Simulation summary

With r²SCAN, we obtain for Li_Mn (next to 4 Co and 4 Mn) in cubic Mn2CoAl [F-43m] (1 out of 16) a net spin magnetisation per cell of 58 Bohr magnetons and a maximum local spin moment of 3.550 Bohr magnetons.
Calculations on Ga substituting for Zn (site 2 of 2) in MgCdZnSe3 [P3m1] (1 in 6) with r²SCAN (remark: doubtful: the moment doesn't fit the electron count, so bands are partly filled on this k-mesh) yield a net spin magnetisation per cell of 0.778 Bohr magnetons and a maximum local spin moment of 0.201 Bohr magnetons.
With HSE06, we obtain for In_Ti[0] (next to 4 In and 4 Ti) in cubic Ti3In [Fm-3m] (cell size N_atoms = 32) (remark: doubtful) a net spin magnetisation per cell of 21.64 Bohr magnetons.
Calculations on Zn_Ga (site 2 of 2) in orthorhombic BaGa4O7 [Pmn21] (1 out of 16) with PBEsol yield a net spin magnetisation per cell of 1 Bohr magnetons and a maximum local spin moment of 0.224 Bohr magnetons.
With PBEsol, we obtain for As_O (site 8 of 8) in monoclinic silicon dioxide [C2/m] (1 out of 24) a net spin magnetisation per cell of 1 Bohr magnetons and a maximum local spin moment of 0.403 Bohr magnetons.
Calculations on a neutral Zn vacancy (site 2 of 2) in Cd2ZnS3 [Cm] (36-atom cell) with PBEsol (remark: doubtful: the moment doesn't fit the electron count, so bands are partly filled on this k-mesh) yield a net spin magnetisation per cell of 0.501 Bohr magnetons and a maximum local spin moment of 0.100 Bohr magnetons.
With r²SCAN, we obtain for Br_C in orthorhombic aluminum tetraoxycarbide [Cmc21] (1 out of 6) a net spin magnetisation per cell of 1 Bohr magnetons and a maximum local spin moment of 0.088 Bohr magnetons.
Calculations on Cl substituting for S (site 3 of 4) in CuPbAsS3 [Pmn21] (1 in 12) with r²SCAN yield a net spin magnetisation per cell of 1 Bohr magnetons and a maximum local spin moment of 0.310 Bohr magnetons.